{"formula": "MgZrCr", "sg": "P4/nmm", "xc": "r²SCAN", "absolute value of eQV_zz/h at the zirconium nucleus [MHz]": 13.7, "frequency of the uppermost Zr NQR line [MHz]": 4.12, "chromium electric field gradient (Vzz) [×10²¹ V/m²]": -0.96, "Cr-site field-gradient asymmetry parameter": 0.00, "absolute value of eQV_zz/h at the chromium nucleus [MHz]": 3.48, "frequency of the uppermost Cr NQR line [MHz]": 1.74}
{"formula": "LiBaYCl6", "sg": "P-31c", "xc": "r²SCAN+rVV10", "absolute value of eQV_zz/h at the chlorine nucleus [MHz]": 6.32, "frequency of the uppermost Cl NQR line [MHz]": 3.54}
{"formula": "HfZrP2", "sg": "P-3m1", "xc": "r²SCAN", "absolute value of eQV_zz/h at the zirconium nucleus [MHz]": 13.0, "frequency of the uppermost Zr NQR line [MHz]": 3.91}
{"formula": "LaNiAg", "sg": "Cmcm", "xc": "r²SCAN", "absolute value of eQV_zz/h at the nickel nucleus [MHz]": 20.6, "frequency of the uppermost Ni NQR line [MHz]": 10.7, "silver electric field gradient (Vzz) [×10²¹ V/m²]": -2.69, "Ag-site field-gradient asymmetry parameter": 0.34}
{"formula": "Eu2Ta2O7Cl2", "sg": "C2/m", "xc": "r²SCAN", "absolute value of eQV_zz/h at the chlorine nucleus [MHz]": 5.89, "frequency of the uppermost Cl NQR line [MHz]": 3.13}
{"formula": "ThH2Br2", "sg": "R-3m", "xc": "r²SCAN+rVV10", "absolute value of eQV_zz/h at the hydrogen nucleus [MHz]": 0.037, "frequency of the uppermost H NQR line [MHz]": 0.028, "bromine electric field gradient (Vzz) [×10²¹ V/m²]": 2.95, "Br-site field-gradient asymmetry parameter": 0.00, "absolute value of eQV_zz/h at the bromine nucleus [MHz]": 22.0, "frequency of the uppermost Br NQR line [MHz]": 11.0}
{"formula": "RbCuCdS2", "sg": "Cmme", "xc": "r²SCAN+rVV10", "absolute value of eQV_zz/h at the sulfur nucleus [MHz]": 3.83, "frequency of the uppermost S NQR line [MHz]": 1.95}
{"formula": "CaTa2Ru3", "sg": "P4/mmm", "xc": "r²SCAN", "absolute value of eQV_zz/h at the tantalum nucleus [MHz]": 313, "frequency of the uppermost Ta NQR line [MHz]": 67.1}
{"formula": "LiZnF4", "sg": "P21/c", "xc": "r²SCAN", "absolute value of eQV_zz/h at the zinc nucleus [MHz]": 14.5, "frequency of the uppermost Zn NQR line [MHz]": 4.30}
{"formula": "LaHfCuAs3", "sg": "P21/m", "xc": "r²SCAN", "absolute value of eQV_zz/h at the hafnium nucleus [MHz]": 385, "frequency of the uppermost Hf NQR line [MHz]": 82.4, "copper electric field gradient (Vzz) [×10²¹ V/m²]": -2.12, "Cu-site field-gradient asymmetry parameter": 0.88, "absolute value of eQV_zz/h at the copper nucleus [MHz]": 11.3, "frequency of the uppermost Cu NQR line [MHz]": 6.32}
{"formula": "SrSnB2S6", "sg": "R-3", "xc": "r²SCAN", "absolute value of eQV_zz/h at the sulfur nucleus [MHz]": 17.7, "frequency of the uppermost S NQR line [MHz]": 9.93}
{"formula": "RbNaCd2Sb2", "sg": "P-3m1", "xc": "r²SCAN+rVV10", "absolute value of eQV_zz/h at the sodium nucleus [MHz]": 0.308, "frequency of the uppermost Na NQR line [MHz]": 0.154, "cadmium electric field gradient (Vzz) [×10²¹ V/m²]": 12.3, "Cd-site field-gradient asymmetry parameter": 0.00, "antimony electric field gradient (Vzz) [×10²¹ V/m²]": -13.9, "Sb-site field-gradient asymmetry parameter": 0.00}